Calculated properties

Task: estimate the DFT-PBEsol result for ZrTiN₂ (P4/mmm, No. 123) ((001) in-plane biaxial strain of -1.6%).
Answer: lowest zone-center optical phonon frequency (negative if imaginary) 232.1 cm^-1